K2SmMoO4(PO4) in Ibca was studied in r2SCAN meta-GGA, where its electron effective mass along [100] equals 3.2 m_0, its electron effective mass along the c axis equals 9.5 m_0 and its electron effective mass along b equals 30 m_0.

Within r2SCAN+U, PbFe2(P2O7)2 in P-1 is found to have a net spin moment of 0.0 μB per atom.

Within r2SCAN meta-GGA, Pt4GeSi3 in Pm is found to have a volume-specific absorption cross-section σ_abs/V of a small sphere in H₂O (400–700 nm) of 10 μm²/μm³ and a volume-specific absorption cross-section σ_abs/V of a small sphere in H₂O (700–1350 nm) of 8.0 μm²/μm³.

Within r2SCAN+rVV10, PuCBr in C2/m is found to have a distance between nearest carbon atoms of 1.34 angstrom, a Pu–C nearest-neighbor distance of 2.33 angstrom and a Pu–Br nearest-neighbor distance of 2.93 angstrom.